crystal	space group	case	functional	remark	electronic DOS in a window of about ±0.2 eV centered on the Fermi energy [states/eV per atom]
Bi2GaTl	P4/mmm	on the lattice of TlInBi2	PBE+SOC	-	0.549
NiPd2PtSi4	Pm	at 3 GPa	DFT-PBE	-	0.278
Ca3Hf3Cd2C2	P-4m2	-3% biaxial strain in the (001) plane	DFT-PBEsol	doubtful: the average over energy may be far from the value at the Fermi level itself, and can even change the other way	0.747
Pb3PSb	P3m1	at 2 GPa	PBE+D3(BJ)	-	0.277